DFT results

Na2TcI6 (space group R-3), Te dopant on an I site (TeI), site fraction 1/24 / r2SCAN-L / density of states within about 0.4 eV of the Fermi level 0.762 states/eV per atom